Calculated properties

MoCp(CO)2(NO) adsorbed on Mo(321) precovered with 10.8 NH per nm², 1.67 nm² cell / rev-vdW-DF2 (remark: this method missed its lab check on clean surfaces; the surface itself rearranges; an adsorbed state may be short-lived; it may split as it lands; it binds differently on the clean surface) / adsorption energy penalty vs. the clean surface (positive = weaker binding): 4.65 eV
RuCp2 adsorbed on Ru(10-15) precovered with 1.8 (Cp) per nm², 1.69 nm² cell / rev-vdW-DF2 (remark: this method missed its lab check on clean surfaces; an adsorbate's ring lies on the surface, and has nearly left its metal; an adsorbed state may be short-lived; it binds differently on the clean surface) / adsorption energy penalty vs. the clean surface (positive = weaker binding): 0.81 eV
SiH4 adsorbed on Ni/Si-terminated NiSi(111) precovered with 1.9 Me-amd per nm², 1.54 nm² cell, Me-amd: N,N'-dimethylacetamidinate / optB88-vdW//rev-vdW-DF2 (remark: the same calculation in rev-vdW-DF2 missed its lab check on clean surfaces; an adsorbed state may be short-lived; the search may have missed a lower arrangement of the layer; the clean surface's cell may differ in width) / adsorption energy penalty vs. the clean surface (positive = weaker binding): -0.06 eV
AlH3(N(CH3)3) adsorbed on Al-terminated θ-CuAl2(001) precovered with 0.5 iPr-amd per nm², 1.83 nm² cell, iPr-amd: N,N'-diisopropylacetamidinate / rev-vdW-DF2 (remark: this method missed its lab check on clean surfaces; the clean surface's cell may differ in width) / adsorption energy penalty vs. the clean surface (positive = weaker binding): 0.09 eV
Si3H8 adsorbed on Co/Si-terminated CoSi(100) precovered with 1.9 (Cp) per nm², 1.56 nm² cell / optB88-vdW//rev-vdW-DF2 (remark: the same calculation in rev-vdW-DF2 missed its lab check on clean surfaces; an adsorbate has partly split; an adsorbed state may be short-lived; it may split as it lands; the clean surface's cell may differ in width) / adsorption energy penalty vs. the clean surface (positive = weaker binding): 0.34 eV
IrCl3(ads) on NH-precovered Ir(111) with a NH areal density of 7.8 × 10^14 cm⁻², 1.03 nm² cell / rev-vdW-DF2 (remark: this method missed its lab check on clean surfaces; the layer rearranges into a higher form than its reference, and a lower one may exist; an adsorbed state may be short-lived; it may split as it lands; the layer has a lower arrangement that the search missed) / adsorption energy penalty vs. the clean surface (positive = weaker binding): 0.45 eV
MoOCl4* on Si-terminated Mo3Si(110) precovered with 8.9 Si*/nm², 1.35 nm² cell / r2SCAN+rVV10//rev-vdW-DF2 (remark: the same calculation in rev-vdW-DF2 missed its lab check on clean surfaces; an adsorbed state may be short-lived; it may split as it lands; it binds differently on the clean surface) / adsorption energy penalty vs. the clean surface (positive = weaker binding): 0.83 eV
CH3 adsorbed on Si-terminated CoSi2(111) precovered with 0.7 iPr-dad per nm², 1.49 nm² cell, iPr-dad: 1,4-diisopropyl-1,4-diazabutadiene / rev-vdW-DF2 (remark: this method missed its lab check on clean surfaces; the clean surface's cell may differ in width) / adsorption energy penalty vs. the clean surface (positive = weaker binding): -0.01 eV
Rh(CH2CHCH2)3 adsorbed on Rh(111) with an O precoverage of 10.2 nm⁻², 1.57 nm² cell / RPBE//rev-vdW-DF2 (remark: the same calculation in rev-vdW-DF2 missed its lab check on clean surfaces; an adsorbed state may be short-lived; it may split as it lands; it binds differently on the clean surface) / adsorption energy penalty vs. the clean surface (positive = weaker binding): -0.16 eV
AlH(CH3)2 coadsorbed with a pre-existing Cp adlayer (3.7 per nm²) on Al/Ni-terminated NiAl(110), 1.64 nm² cell / RPBE//rev-vdW-DF2 (remark: the same calculation in rev-vdW-DF2 missed its lab check on clean surfaces; the layer rearranges into a higher form than its reference, and a lower one may exist; the clean surface's cell may differ in width) / adsorption energy penalty vs. the clean surface (positive = weaker binding): 0.80 eV